First-principles data

## Fe₃Au₈ (space group C2/m, monoclinic), on the lattice of Fe3Pd8
PBEsol results
total magnetic moment per atom: 0.81 Bohr magnetons per atom

## Ta₂Ir (space group I4/mmm, tetragonal)
MS2 results
electronic DOS in a window of about ±0.2 eV centered on the Fermi energy: 0.920 states/eV per atom
average Fermi velocity: 3.881 10⁵ m/s

## AuSi₄Sb₂ (space group C2/m, monoclinic), +2% biaxial strain in the (001) plane
r²SCAN results
length of lattice vector a: 14.12 angstrom
b: 3.877 angstrom
cell length c: 6.284 angstrom
ρ_calc: 5.866 g/cc
mean distance to the closest neighbouring atom: 2.512 angstrom
shortest bond length from Sb to its first coordination sphere: 2.633 angstrom

## Mg₂SnSiN₄ (space group I4̄2m, tetragonal), at 3 GPa
r²SCAN results
harmonic average of the effective mass of holes over crystal directions: 1.375 m_0

## Mn2Au10AlIn (space group I4/mmm), spins ferromagnetic
LDA results
electronic DOS in a window of about ±0.4 eV centered on the Fermi energy: 0.502 states/eV per atom
near-E_F spin polarization: -38.41 %
largest single-site spin moment (m_max): 3.927 μ_B

## NiAuCuIn (space group F4̄3m, cubic)
r²SCAN results
electronic DOS in a window of about ±0.4 eV centered on the Fermi energy: 0.417 states/eV per atom

## Hf₃Ti₂S₅Se₅ (space group Cm, monoclinic), -3% biaxial strain in the (010) plane
rev-vdW-DF2 results
calculated electronic band gap: 0.00 eV

## Hg₃SnPb₂As₃Sb₃ (space group Cm, monoclinic)
optB88-vdW results
remark: doubtful: it includes the strain energy of another functional's geometry
enthalpy of formation: 0.07 eV atom⁻¹